Computed values

[LDA+U+SOC] plutonium triiodide (No. 63), atomically thin sheet, 1 ML: VBM depth below vacuum = 5.8 eV
[HSE06] Cd2Zn25 (No. 8), dopants on mutually distant sites (remark: doubtful: the cells may differ in a second way, such as a distortion that only some of them made, so their differences needn't come from the stated change): density of electronic states g(E) within roughly 0.4 eV on either side of the Fermi level = 0.186 states/eV per atom
[optB88-vdW] ZnHfMg (No. 129), (100) surface plane, 8.0 Å thick film: density of electronic states g(E) within roughly 0.2 eV on either side of the Fermi level = 0.671 states/eV per atom
[GGA-PBEsol] V2GaC (P63/mmc), Ag substituting for Ga, 1 in 8: density of electronic states g(E) within roughly 0.4 eV on either side of the Fermi level = 0.568 states/eV per atom
[HSE06] In2Rh, thin film exposing the (10-10) face, thickness t ≈ 13 Å: calculated energy gap = 0.0 eV
[HSE06] delta-chromium, (001) surface plane, 6.2 Å thick film: density of electronic states g(E) within roughly 0.2 eV on either side of the Fermi level = 0.756 states/eV per atom
[LDA] Mo2NbTaS8 (No. 25), Ta_Mo[0] defect (site 2 of 2), supercell size: 24 atoms: density of electronic states g(E) within roughly 0.4 eV on either side of the Fermi level = 0.514 states/eV per atom
[PET-OMAD-S (machine-learned potential)] Ba2SbAs3P2 (No. 1): cell volume per atom = 27 Å³/atom
[r²SCAN] Mn4AlC2As (P-6m2) (remark: doubtful): E_form = -0.1 eV/atom
[r²SCAN] Ca2MgCu4Si3 (P-4m2): density of electronic states g(E) within roughly 0.4 eV on either side of the Fermi level = 0.366 states/eV per atom
[MACE-MPA-0 (machine-learned potential)] Sn2ZnGd (No. 129), (101) surface plane, 11.9 Å thick film: surface energy γ = 0.7 J m-2
[SevenNet-l3i5 (machine-learned potential)] CrTi3ZrC5 (No. 160), V_Zr[0] defect, 40-atom supercell, elemental reference states: defect formation enthalpy ΔHf = 6.1 eV
[GGA-PBEsol] Ca3Ag2Zn (Cmmm), (100) surface, 12.8 Å film: mean nearest-neighbour distance = 3.060 Å, geometric slab thickness excluding atomic radii = 10.39 Å, minimum distance between any two atoms = 2.981 Å
[GGA-PBEsol] Sc4CSeS2 (No. 65): cell volume per atom = 16 Å³/atom
[PET-OMat-S (machine-learned potential)] ZnFe4W (No. 216), V_Fe[0] defect, 24-atom supercell, elemental reference states: defect formation enthalpy ΔHf = 1.4 eV
[HSE06] Sc6CuTe2 (P-62m): E_form = -0.7 eV/atom